With ωB97M-V/SMD//B3LYP-D4, we obtain for Ga-O bond cleavage by HCl in aqueous solution in Ga(OH)$_2$(H$_2$O)-OIn(OH)$_2$(H$_2$O) (a cluster model for In, Ga, Zn or Sn oxides such as IGZO or ITO) (3 further explicit waters, etchant at 1 mol/L, its parts already together, a path on which the metal first binds the new group) (remark: this method missed its lab check; rough, as its top isn't a saddle; the metal has fewer neighbors than in many solids, so may react far more easily than its film; the metal may hold too few waters; ωB97M-V's barriers on metals are below measured ones; forms with a further bridge, which can be much lower, were left out) a Gibbs free energy barrier at 25 °C (largest rise from the reactants or any preceding minimum) of 33.4 kJ/mol and a log10(k$_{Eyring}$/s⁻¹) per bond at 25 °C with 1 mol/L pre-associated etchant of 6.9. With ωB97M-V/SMD//B3LYP-D4, we obtain for the wet-etch step in which aqueous HF$_2$⁻ breaks the Si-O bond of the SiO$_2$ cluster model Si(OH)F$_2$-OSiH$_3$ (6 further explicit waters, etchant at 1 mol/L, an alternative to the lowest path found, associative path) (remark: this method missed its lab check) a Gibbs free energy barrier at 25 °C (largest rise from the reactants or any preceding minimum) of 36.3 kJ/mol.